Formula & Symmetry & Method & Result \\
\hline
Cs2AgTaS4 & Fddd & r²SCAN+rVV10 & conduction-band effective mass 2.10 m₀ \\
Ir2CoGa & Fm-3m & r2SCAN meta-GGA & Re εr at 633 nm wavelength 11; imaginary part of the dielectric constant at a wavelength of 633 nm 26 \\
NbCoZn & P-62m & r2SCAN meta-GGA & absorption cross section per particle volume (C_abs/V) for a small sphere immersed in water, 400 to 700 nm 9.4 μm²/μm³; absorption cross section per particle volume (C_abs/V) for a small sphere immersed in water, 700 to 1350 nm 3.2 μm²/μm³ \\
RbK2BiBr6 & R3 & r²SCAN+rVV10 & shortest Bi–Br bond length 2.86 Å; shortest K–Br bond length 3.21 Å; shortest Rb–Br bond length 3.30 Å \\
LaYPdAu & Amm2 & r2SCAN meta-GGA & imaginary part of the dielectric constant due to interband transitions at 3 eV 7.9; imaginary part of the dielectric constant due to interband transitions at 5 eV 6.1 \\
CoRhAl2 & P4/mmm & r2SCAN meta-GGA & B0 199 GPa \\
Li2MnTiO4 & I-4m2 & r²SCAN+U & average net Bader charge per Li atom 0.90 e; average net Bader charge per Mn atom 1.50 e; average net Bader charge per Ti atom 2.37 e; average net Bader charge per O atom -1.42 e \\
Rh8Zn5B4 & Cmmm & r2SCAN meta-GGA & volume per atom 12 A^3/atom \\
La3PdIn12 & P4/mmm & r2SCAN meta-GGA & absorption cross section per particle volume (C_abs/V) for a small sphere immersed in water, 400 to 700 nm 15 μm²/μm³; absorption cross section per particle volume (C_abs/V) for a small sphere immersed in water, 700 to 1350 nm 3.1 μm²/μm³ \\
YTi & Pbcm & r2SCAN meta-GGA & n(Y 4d) per atom summed over filled states 2.1; DOS-weighted average of E − EF over occupied Y 4d states -1.25 eV; n(Ti 3d) per atom summed over filled states 2.9; DOS-weighted average of E − EF over occupied Ti 3d states -1.18 eV \\
AuSnBi2 & P4/nmm & r²SCAN+rVV10 & Fermi-level density of states 0.45 per eV per atom \\
YZrP & I4/mmm & r2SCAN meta-GGA & Fermi-level density of states 0.68 per eV per atom \\